Simulation summary

| formula | system | method | remark | quadrupole coupling C_Q of ⁶⁷Zn [MHz] |
|---|---|---|---|---|
| a-In–Ga–Zn–O with cation ratio In:Ga:Zn = 2:2:1 | Zn atom (bonded to 5 O at 1.97 to 2.19 Å), no defects, quench #6 | LAK on r2SCAN geometries | such values missed their lab check; a learned potential made the glass | -9.7 |
| reduced-density amorphous InGaZnO4 (ρ = 5.53 g cm⁻³) | Zn atom (bonded to 4 O; 3.59 Å from the defect) at interstitial H (charge +1; as a hydroxyl; nearest metals Zn at 2.4 Å, Ga at 2.5 Å, Ga at 2.5 Å, In at 2.6 Å and In at 3.0 Å) | HSE06 on r2SCAN geometries | such values missed their lab check; a learned potential made the glass; the sign means little, as η is near 1 | 24.2 |
| amorphous indium-zinc oxide (1:3 In:Zn) | Zn atom (bonded to 5 O at 1.97 to 2.22 Å), no defects, quench #2 | HSE06 on r2SCAN geometries | such values missed their lab check; a learned potential made the glass | 20.9 |
| amorphous In-Ga-Zn oxide (In:Ga:Zn = 1:1:4) | Zn atom (bonded to 4 O; 3.24 Å from the defect) at an O vacancy holding one H (charge -1; as H on metal; the missing O was bonded to 1 Ga and 3 Zn; nearest metals Ga at 1.7 Å, Zn at 2.0 Å, Zn at 2.5 Å, Zn at 2.6 Å and Zn at 3.3 Å) | LAK on r2SCAN geometries | such values missed their lab check; a learned potential made the glass; it may ionize in a larger cell; metals trap two of the electrons, and in HSE06 such forms are almost never as stable as charge +1; includes a lasting rearrangement of the glass | -20.4 |